First-principles data

At the r2SCAN level, HfZrTiNi4As4 [Pm] shows a ħω_p of 0.93 eV, an rms Fermi velocity ⟨v_F²⟩^(1/2) of 1.94 ×10⁵ m/s, a bulk resistivity × electron mean free path of 118 ×10⁻¹⁶ Ω m², a min. plasma freq. of 0.64 eV, a ħω_p (max) of 1.14 eV and a ρλ product along the best axis of 77.4 ×10⁻¹⁶ Ω m². At the r²SCAN+U level, LiO₁₀V₄ [P1, No. 1] shows a CBM effective mass of 3.70 m_0. According to r2SCAN, Pd₂Pt₅Sc₅ [C2/m, No. 12] has a shortest Sc–Pt distance of 2.58 Å, a Pt–Pt nearest-neighbor distance of 2.79 Å and a shortest Sc–Pd distance of 2.80 Å. According to r²SCAN+rVV10, Au₂BaSSe₃Sn [P1, No. 1] has a B0 of 32 GPa. According to r2SCAN, Co₃Hf₄Ni [R3̄m, No. 166] has a magnetization of 0.18 T and a spin polarization P at the Fermi energy of 11 %. According to r2SCAN, BaAgIn2Pb [I4mm] has a reflectance at a wavelength of 450 nm of 64 %, a reflectance at a wavelength of 550 nm of 58 %, a reflectance at a wavelength of 633 nm of 61 % and a reflectance at a wavelength of 650 nm of 63 %. According to r2SCAN, Ga₁₂Hf₃Sc [P4mm, No. 99] has a reflectance at a wavelength of 450 nm of 64 %, a reflectance at a wavelength of 550 nm of 63 %, a reflectance at a wavelength of 633 nm of 62 % and a reflectance at a wavelength of 650 nm of 62 %. At the r2SCAN level, LiMgPtSb [F4̄3m, No. 216] (remark: metallic, and in good metals electrons carry most of the heat) shows a Pugh's ratio B/G of 2.76, a longitudinal sound velocity of 4.06 km/s, a transverse acoustic velocity of 2.01 km/s, an average sound velocity of 2.25 km/s, a Debye temperature θD of 261 K and a minimum lattice thermal conductivity of 0.68 W/m-K. According to r2SCAN, NbRh₆Ti₅ [Immm, No. 71] has a real dielectric function ε1(633 nm) of -1.2 and an ε2 at 633 nm of 27. At the r2SCAN level, NiAs-type AlP [P6₃/mmc, No. 194] shows an Al 3p partial density of states at the Fermi level per eV per Al atom of 0.023 and a P 3p partial density of states at the Fermi level per eV per P atom of 0.12. At the r2SCAN level, Pt₂Sc₃Y₂ [C2/m, No. 12] shows an average QTAIM charge of Y of 1.25 e, an average QTAIM charge of Sc of 1.05 e and an average QTAIM charge of Pt of -2.82 e. According to r²SCAN+rVV10, C₄H₁₃Na₅O₁₆P₂ [C2/c, No. 15] has an average Bader volume of Na of 8.5 Å^3, an average Bader volume of H of 3.1 Å^3, an average Bader volume of C of 6.4 Å^3, an average Bader volume of P of 2.9 Å^3 and an average Bader volume of O of 17.1 Å^3. According to r²SCAN shifted to the HSE06 gap, O₈S₂SnSr [P3̄, No. 147] has a long-wavelength index of refraction of 1.72, a clamped-ion dielectric permittivity ε(∞) of 2.94, an index of refraction at 589 nm of 1.75, a long-wavelength birefringence of 0.050, a birefringence at a wavelength of 589 nm of 0.048 and a constringence of 34. At the r²SCAN+rVV10 level, C₇H₁₁N₃O₃ [P1̄, No. 2] shows a N 2p electron count per atom (filled states) of 2.8 and an occupied N 2p band center relative to the valence band maximum of -5.27 eV. According to r2SCAN, MoNi₄V [C2/m, No. 12] has a ρλ product along the least favorable axis of 18.4 ×10⁻¹⁶ Ω m². According to r2SCAN, PdTi₈Zn₃ [P4/mmm, No. 123] has a ΔEf of -0.25 eV atom⁻¹. According to HSE06, Cu₂O₅Sc₂ [Pna2₁, No. 33] has a calculated band-gap energy of 3.53 eV. At the r2SCAN level, Si₃Ti₃V₂ [P6₃/mcm, No. 193] shows a normalized volume derivative of the magnetic moment, (V/M)(dM/dV) of 5.89 and a modulus of hydrostatic compression of 160 GPa. According to r2SCAN, Mo₅W₄Zr [P4/mmm, No. 123] has an average Bader volume of Zr of 14.2 Å^3, an average Bader volume of W of 16.7 Å^3 and an average Bader volume of Mo of 16.3 Å^3. At the r2SCAN level, Cu₂Gd₂In [P4/mbm, No. 127] shows a magnetization of 1.65 T and a spin polarization P at the Fermi energy of 3 %. According to r²SCAN+rVV10, C17H16O4 [P1] has an average QTAIM charge of C of 0.22 e, an average QTAIM charge of H of 0.06 e and an average QTAIM charge of O of -1.15 e. At the r2SCAN level, AsCNb₃ [Cmcm, No. 63] shows an elastic constant C11 of 333 GPa, an elastic constant C12 of 149 GPa, an elastic constant C13 of 148 GPa, an elastic constant C22 of 233 GPa, an elastic constant C23 of 173 GPa and an elastic constant C33 of 411 GPa. At the r2SCAN level, Co₅Zn [C2/m, No. 12] shows a net magnetic moment μ of 1.49 μB per atom. According to r2SCAN, La₂S₄Y₃ [C2/m, No. 12] has an unscreened intraband plasma energy of 3.58 eV, an unscreened plasma energy (minimum over polarisation directions) of 3.01 eV, an energy of the lowest-lying plasmon of 12.49 eV, a quasi-static Q_LSPR (−ε1/ε2) at 633 nm of 0.99, a solar energy absorption of an opaque layer of 42 % and a luminous transmittance of a 10 nm thick film of 57 %.